compound & space group & theory & shear modulus [GPa] & Young's modulus [GPa] \\
\hline
Ca2Al3Ge & Cm & r2SCAN & 33 & 83 \\
AlGe & P21/c, no. 14 & r2SCAN & 48 & 115 \\
Be3Rh4Si & I4/mmm, no. 139 & r2SCAN & 131 & 332 \\
CrNi16Sr15O48 & P1, no. 1 & r2SCAN+U & 49 & 124 \\